Computed values

When Mg on Al's site in Ni2Al3 (space group P-3m1) (the 1a Al site) is calculated with RPBE (remark: not checked against measurements), the relative formation energy of Mg (most stable site = 0) under extreme Ni-rich conditions, at which a native defect forms at no energy cost is 0.08 eV, the relative formation energy of Mg (most stable site = 0) under extreme Al-rich conditions, at which a native defect forms at no energy cost is 0.35 eV and the E_f − E_f,min for Mg sites at mid-range chemical potentials is 0.08 eV.
When a Mg dopant on an Al site in RhAl (space group Pm-3m) is calculated with RPBE (remark: not checked against measurements), the relative formation energy of Mg (most stable site = 0) under extreme Rh-rich conditions, at which a native defect forms at no energy cost is 0.00 eV, the relative formation energy of Mg (most stable site = 0) under extreme Al-rich conditions, at which a native defect forms at no energy cost is 0.00 eV and the E_f − E_f,min for Mg sites at mid-range chemical potentials is 0.00 eV.
We ran DFT (PBEsol) on a Mg dopant on an Al site in CuAl (space group C2/m) (the 4i Al site whose nearest neighbor is Cu at 2.43 Å, cell with β = 125°) (remark: not checked against measurements) and found that its relative formation energy of Mg (most stable site = 0) under extreme Cu-rich conditions, at which a native defect forms at no energy cost is 0.00 eV, its relative formation energy of Mg (most stable site = 0) under extreme Al-rich conditions, at which a native defect forms at no energy cost is 0.00 eV and its E_f − E_f,min for Mg sites at mid-range chemical potentials is 0.00 eV.